Calculated properties

| formula | method | internuclear separation of the reacting Y–Cl bond in the first reactant [angstrom] | first-reactant Mayer bond order for the Y–Cl bond that undergoes reaction | q_Hirshfeld(Y) in the first reactant [e] | separation between the Si and H atoms of the second reactant's reacting bond [angstrom] | Mayer bond order in reactant 2 of the Si–H bond involved in the reaction | Hirshfeld atomic charge q(Si) in the second reactant [e] |
|---|---|---|---|---|---|---|---|
| the gas-phase ligand exchange YCl3 + SiH2Cl2 → YHCl2 + SiHCl3 | ωB97X-D3(BJ) | 2.43 | 1.02 | 0.87 | 1.47 | 0.94 | 0.35 |